* the Ni adatom on Si-terminated fluorite NiSi2(111), ideal cut, lowest-energy termination: PBEsol (remark: the same calculation in r2SCAN missed its lab check on pure metals' adatoms; a lower path may exist; this ideal face wouldn't be stable in equilibrium) hopping barrier 1.61 eV
* diffusion of the Mo vacancy in bulk tetragonal MoSi2: r²SCAN (remark: this method missed its lab check) diffusion barrier 5.90 eV
* diffusion of the interstitial O along the coincidence interface of Al3Sc(111) with O-terminated α-quartz SiO2(0001), 3:4 supercell match, relative rotation 30°, with the strain (1.7% and 1.7%) applied to SiO$_{2}$: PBEsol (remark: the same calculation in r2SCAN missed its lab check; an idealized interface; a lower structure may exist) migration barrier along [10-1] 1.42 eV, migration barrier along [-12-1] 1.42 eV, minimum migration barrier over directions, relative to the bulk value 0.99 eV, migration barrier in the easiest direction minus the bulk's, plus the segregation energy -0.93 eV
* cubic rhodium silicide (P2$_{1}$3), Si self-interstitial ($\mathrm{Si_{i}}$): RPBE (remark: the same calculation in r2SCAN missed its lab check on diffusion in compounds; its lowest form is Si on Rh's site plus Rh interstitial) activation energy for migration 0.61 eV, E$_{a}$ of diffusion including the defect formation energy, stoichiometric compound at 300 °C 5.12 eV, migration barrier relative to the lowest metastable state along the path 0.06 eV